Computed values

Formula, System, Theory, Remark, Mean bond length ⟨r⟩ of the stretching bonds [angstrom]
"SiO2(101) (α-cristobalite, 4.9 single silanols/nm²)", "band of the O-H stretch of OH bonded to Zr (the 3rd highest in wavenumber of 3 such; one mode per cell) at the reacting site before the step Zr-O-H* + Hf(NMe2)4 → Zr-O-Hf(NMe2)3* + HNMe2 (earlier: ZrCl4 binds at O-H and loses Cl as HCl, then H2O replaces the grafted group's Cl with OH, releasing HCl (three times)), A_cell = 1.6 nm²", rev-vdW-DF2, -, 0.973
H-terminated Si(100)-(2×1) (one H per dimer atom), "band of the Si-H stretch of SiH bonded to three Si (the higher in wavenumber of 2 such; one mode per cell) at the reacting site after the step Si-H* + Hf(NEt2)4 → Si-Hf(NEt2)3* + HNEt2, A_cell = 1.2 nm²", rev-vdW-DF2, the product may have lower forms, 1.502